Task: estimate the DFT-r2SCAN result for C trapped at a vacancy in Au in Fm-3m (C next to 5 Au).
Answer: closest C-Au contact 2.06 Å, offset of the carbon atom from the closest occupied gold site (perfect-crystal position) 1.81 Å and d(C–nearest vacant Au site) 2.3 Å